Simulation summary

The C-vacancy pair (C_B–V_B) in c-boron nitride (charge 0, spin 1, about Cs symmetry, nucleus: B with 4 N at 1.51 to 1.58 Å, 1.51 Å from the atom with the most spin) was studied in PBEsol on HSE06 geometries, where its a_iso(¹¹B) equals -6.02 MHz, its A_dip(¹¹B) (A∥ = A_iso + 2A_dip) equals 1.00 MHz, its e²qQ/h for ¹¹B equals -0.58 MHz and its N↑ − N↓ in the atom's Voronoi cell equals -0.002 electrons. Within DD-PBE0 on HSE06 geometries, the B-H pair (B_Ga–H_i) in zinc-blende gallium monoarsenide (charge 0, spin 1/2, about C3v symmetry, nucleus: B with 1 H at 1.23 Å and 3 As at 2.12 Å, part of the defect, 3.25 Å from the atom with the most spin) is found to have an a_iso(¹¹B) of 91.4 MHz, an A_dip(¹¹B) (A∥ = A_iso + 2A_dip) of 11.1 MHz, an e²qQ/h for ¹¹B of -1.31 MHz and a N↑ − N↓ in the atom's Voronoi cell of 0.108 electrons.